When Cs2NaAsBr2Cl4 (space group I4/mmm) is calculated with HSE (remark: doubtful: the cell and its end members may not have kept one structure), the energy of mixing ΔE_mix (reference states: Cs₂NaAsBr₆ and Cs₂NaAsCl₆, both in space group Fm3̄m) is 4.993 meV/atom.